Compound & Space group & Case & Method & Remark & Result & lab value \\
\hline
WC-type MoC & - & +2% biaxial strain in the (0001) plane, other dimensions held & PET-OMAD-S (machine-learned potential) & - & lowest zone-centre optic mode frequency (negative when imaginary) 540.4 cm⁻¹ & - \\
anatase HfO2 & - & - & HSE06+BSE & - & lowest direct exciton binding energy 0.568 eV; energy of the lowest optically active exciton 5.794 eV; BSE refractive index at 589 nm 2.073 & HfO2 (phase not stated): refractive index = 2.08 (at 600 nm, 298 K) \\
Cl1 Sb1 Se1 & C2/m, no. 12 & +1% biaxial strain in the (100) plane & r2SCAN+D3(BJ) & without LO-TO splitting & ω_max(Γ) 230 cm⁻¹ & - \\
ordered MgS0.8Te0.2 & I-4m2, no. 119 & +2% biaxial strain in the (001) plane & r2SCAN+D3(BJ)-ATM & without LO-TO splitting & ω_max(Γ) 379 cm⁻¹ & - \\